Computed values

Zn<sub>5</sub>AuSc<sub>6</sub> (Cmmm, orthorhombic); r²SCAN; C<sub>11</sub>: 169 GPa; C<sub>12</sub>: 25.2 GPa; C<sub>13</sub>: 67.4 GPa; C<sub>22</sub>: 170 GPa; C<sub>23</sub>: 65.8 GPa; C<sub>33</sub>: 130 GPa